Simulation summary

gaseous Rh(allyl)(cod) (cod: 1,5-cyclooctadiene) was studied in ωB97M-V//PBE0-D3(BJ), where its ground-spin-state multiplicity equals 1.
gaseous HfCl2I⁺ (cation of: dichloroiodohafnium) was studied in ωB97M-V//ωB97X-D3(BJ), where its spin degeneracy of the electronic ground state equals 1.
gaseous In(PH3)⁻ (anion of: (phosphine)indium) was studied in ωB97M-V//ωB97X-D3(BJ), where its spin degeneracy of the electronic ground state equals 3.
Within ωB97M-V//ωB97X-D3(BJ), gaseous Mg(O2CH)⁻ (anion of: (formato)magnesium) is found to have a spin degeneracy of the electronic ground state of 1.
gaseous Mo(CO)4(PMe3)⁺ (cation of: tetracarbonyl(trimethylphosphine)molybdenum) was studied in ωB97M-V//ωB97X-D3(BJ), where its spin degeneracy of the electronic ground state equals 2.
gaseous RhBr3⁻ (anion of: rhodium tribromide) was studied in ωB97M-V//ωB97X-D3(BJ) (remark: a ground state's spin is unsure), where its spin degeneracy of the electronic ground state equals 4.
Within ωB97M-V//PBE0-D3(BJ), gaseous Ru(C6H6)(dmbd) (dmbd: 2,3-dimethylbutadiene) is found to have a ground-spin-state multiplicity of 1.
Within ωB97M-V//ωB97X-D3(BJ), gaseous RuI (name: ruthenium monoiodide) is found to have a spin degeneracy of the electronic ground state of 4.
Within ωB97M-V//ωB97X-D3(BJ), gaseous InMePh⁻ (anion of: methyl(phenyl)indium) is found to have a spin degeneracy of the electronic ground state of 1.
Within ωB97M-V//ωB97X-D3(BJ), gaseous GeClBr (name: bromochlorogermylene) is found to have a spin degeneracy of the electronic ground state of 1.
gaseous AsFCl⁻ (anion of: chlorofluoroarsenic) was studied in ωB97M-V//ωB97X-D3(BJ), where its spin degeneracy of the electronic ground state equals 1.
gaseous SiI was studied in ωB97M-V//PBE0-D3(BJ), where its ground-spin-state multiplicity equals 2.
Within ωB97M-V//PBE0-D3(BJ), gaseous Zr(OH) is found to have a ground-spin-state multiplicity of 2.
Within ωB97M-V//ωB97X-D3(BJ), gaseous Ru(NMe2)3 (name: tris(dimethylamido)ruthenium) is found to have a spin degeneracy of the electronic ground state of 2.
gaseous RuO2Br⁻ (anion of: bromodioxoruthenium) was studied in ωB97M-V//ωB97X-D3(BJ), where its spin degeneracy of the electronic ground state equals 1.
Within ωB97M-V//ωB97X-D3(BJ), gaseous IrMe2⁺ (cation of: dimethyliridium) is found to have a spin degeneracy of the electronic ground state of 3.
Within ωB97M-V//PBE0-D3(BJ), gaseous RhBr3 (remark: a ground state's spin is unsure) is found to have a ground-spin-state multiplicity of 1.
Within ωB97M-V//ωB97X-D3(BJ), gaseous Mo(CO)2⁺ (cation of: dicarbonylmolybdenum) is found to have a spin degeneracy of the electronic ground state of 6.
gaseous MoClBr2 (name: dibromochloromolybdenum) was studied in ωB97M-V//ωB97X-D3(BJ), where its spin degeneracy of the electronic ground state equals 4.
Within ωB97M-V//ωB97X-D3(BJ), gaseous WOCl⁻ (anion of: chlorooxotungsten) (remark: a ground state's spin is unsure) is found to have a spin degeneracy of the electronic ground state of 3.
Within ωB97M-V//ωB97X-D3(BJ), gaseous NiCl2(AsH3)⁺ (cation of: (arsine)dichloronickel) is found to have a spin degeneracy of the electronic ground state of 2.
Within ωB97M-V//ωB97X-D3(BJ), gaseous LaH (name: lanthanum monohydride) (remark: spin-contaminated) is found to have a spin degeneracy of the electronic ground state of 1.
gaseous V(OMe)2⁻ (anion of: dimethoxovanadium) was studied in ωB97M-V//ωB97X-D3(BJ), where its spin degeneracy of the electronic ground state equals 3.
Within ωB97M-V//ωB97X-D3(BJ), gaseous HfCp(OMe) (name: (cyclopentadienyl)(methoxo)hafnium) (remark: spin-contaminated) is found to have a spin degeneracy of the electronic ground state of 1.
gaseous OsS2⁺ (cation of: osmium disulfide) was studied in ωB97M-V//ωB97X-D3(BJ), where its spin degeneracy of the electronic ground state equals 2.
gaseous LuI⁻ (anion of: lutetium monoiodide) was studied in ωB97M-V//ωB97X-D3(BJ) (remark: more diffuse functions might bind the anion more), where its spin degeneracy of the electronic ground state equals 2.
gaseous Hf(NMe2)(OEt)⁻ (anion of: (dimethylamido)(ethoxo)hafnium) was studied in ωB97M-V//ωB97X-D3(BJ) (remark: more diffuse functions might bind the anion more), where its spin degeneracy of the electronic ground state equals 2.
gaseous HfBr(NMe2)2⁺ (cation of: bromobis(dimethylamido)hafnium) was studied in ωB97M-V//ωB97X-D3(BJ), where its spin degeneracy of the electronic ground state equals 1.
Within ωB97M-V//ωB97X-D3(BJ), gaseous La(CF3)2⁻ (rearranged, anion of: bis(trifluoromethyl)lanthanum) is found to have a spin degeneracy of the electronic ground state of 3.
Within ωB97M-V//PBE0-D3(BJ), gaseous PtMe2(cod) (cod: 1,5-cyclooctadiene) is found to have a ground-spin-state multiplicity of 1.
gaseous Ru(allyl)2(CO)⁺ (cation of: bis(allyl)(carbonyl)ruthenium) was studied in ωB97M-V//ωB97X-D3(BJ), where its spin degeneracy of the electronic ground state equals 2.
gaseous HfI3⁺ (cation of: hafnium triiodide) was studied in ωB97M-V//ωB97X-D3(BJ), where its spin degeneracy of the electronic ground state equals 1.